Calculated properties

DFT-r2SCAN gives Br1 Na1 Si1 Sr2 (P4mm) a heat of formation of -0.80 eV atom⁻¹.